Simulation summary

Ge1 Ni1 Y2 (space group P2_1/m), (010) slab, 8.2 Å film by GGA-PBEsol → average DOS within approximately ±0.2 eV of the Fermi level 0.537 states/eV per atom
HfZrN2 (space group Pmmn), Na substituting for Hf, 1 in 8 by HSE (remark: doubtful: it includes the strain energy of another functional's geometry) → ΔE_sub 3.31 eV
Cs2ThI6 (space group Fm-3m) by HSE → calculated bandgap 4.04 eV
La2PdCuO6, (11-20) film, about 8 Å thick, with S for the outermost O by GGA-PBEsol → ⟨d_NN⟩ 2.078 Å, separation of the outermost nuclei along the surface normal 9.017 Å, distance from a substituted site to the nearest host atom in the film 2.168 Å